Calculated properties

Within r2SCAN, an O atom (bonded to 1 In and 3 Zn; 3.07 Å from the defect) at an O vacancy holding two H (charge +2; as one H on metal and a hydroxyl; the missing O was bonded to 2 In and 2 Zn; nearest metals Zn at 1.9 Å, Zn at 1.9 Å, In at 2.6 Å, In at 2.9 Å and Zn at 3.3 Å) in amorphous In-Zn oxide (In:Zn = 1:5) (remark: not checked against measurements; a learned potential made the glass; without the cell's charged background, about 0.2 eV higher per unit of positive charge; with the core hole its sign may differ) is found to have an initial-state ΔBE(O 1s) vs. the O mean in the defect-free film of 0.35 eV and an O 1s BE shift (initial state only, same atom, defective minus pristine) of 0.03 eV.

An O atom (bonded to 1 In and 3 Zn; 3.82 Å from the defect) at interstitial H (charge +1; as a hydroxyl; nearest metals In at 2.5 Å, Ga at 2.5 Å, Zn at 2.9 Å, In at 2.9 Å and In at 3.1 Å) in amorphous oxide with a metal composition of In:Ga:Zn = 5:1:3 was studied in r2SCAN (remark: such values missed their lab check; a learned potential made the glass; includes a lasting rearrangement of the glass), where its ¹⁷O quadrupole coupling constant (C_Q) equals 3.56 MHz and its quadrupolar asymmetry parameter η<sub>Q</sub> equals 0.67.